| compound | symmetry | functional | formation enthalpy [eV/atom] |
|---|---|---|---|
| Ca2TaMoO6 | #11 | r2SCAN | -2.96 |
| CaScO(BO3) | #62 | r2SCAN | -3.36 |
| PNF2 | #36 | rev-vdW-DF2 | -1.78 |
| CaHf2P3 | #164 | r2SCAN | -1.45 |